- ordered Na0.5Li0.5BC (No. 25): HSE06 hybrid DFT average volume per atom 8.7 Å^3/atom